First-principles data

Sb2O3 in P21/c, no. 14, -1.2% (010) biaxial strain by HSE06+D3(BJ) -> theoretical band gap Eg 3.36 eV; vs experimental value: unstrained Sb2O3 (senarmontite, Fd-3m): band gap = 4.2 eV
Rb3InH6 in Fm-3m, no. 225 by r2SCAN+SOC -> theoretical band gap Eg 2.29 eV
NaMgBN2 in I-4m2, no. 119 by SevenNet-0 (machine-learned potential) -> incompressibility 73 GPa
ZrHf2Se4Te2 in P3m1, no. 156, using the ZrPt2Se4Te2 cell parameters by r2SCAN+rVV10+SOC -> theoretical band gap Eg 0.00 eV
FrLuS2 in P63/mmc, no. 194 by DD-r2SCANH -> theoretical band gap Eg 3.65 eV
Al3B2As5 in R3m, no. 160 by HSE06 hybrid DFT -> average volume per atom 19.1 Å3/atom
LaAg2Au2 in Immm by DFT (PBEsol) (remark: doubtful: the cell and its end members may not have kept one structure) -> alloy formation enthalpy from the I4/mmm parent compounds LaAu4 and LaAg4 -37.64 meV atom⁻¹
Al4NAs3 in Amm2, no. 38, +2% (010) biaxial strain by r2SCAN-L -> theoretical band gap Eg 0.00 eV
Ba2CrSbO6 in Fm-3m by PET-OMat-S (machine-learned potential) -> VRH shear modulus G 94.06 GPa, Hill Young's modulus EH 230.2 GPa, polycrystalline Poisson's ratio ν (Hill average) 0.224, longitudinal acoustic velocity (polycrystalline average) 6.329 km/s, aggregate shear-wave velocity VS 3.776 km/s, θD from elastic constants 520.0 K
Zr3Se4Te2 in P-3m1, no. 164 by rev-vdW-DF2 -> E_f -1.21 eV per atom
1T-PdSe2 in P-3m1, at 10 GPa by r2SCAN meta-GGA -> lowest zone-center optical phonon frequency (negative if imaginary) 106.1 1/cm
Al7PAs4Sb2 in R3m, no. 160 by PET-MAD-S 1.6 (machine-learned potential) -> incompressibility 63 GPa
SrSnO2 in Pmmn by BEEF-vdW -> theoretical direct band gap 1.318 eV
CaFe2Si2 in I4/mmm, no. 139 by HSE12 -> net magnetization 1.21 μ_B/atom
InHOSe in P21/m, no. 11 by r2SCAN meta-GGA -> lowest zone-center optical phonon frequency (negative if imaginary) 61.93 1/cm, ε∞ (isotropic average) 5.022, n_avg (long-wavelength limit, mean over directions) 2.241
Hg3ZnSTe3 in R3m, no. 160 by DFT-LDA (remark: without LO-TO splitting) -> top zone-centre optical mode 259 1/cm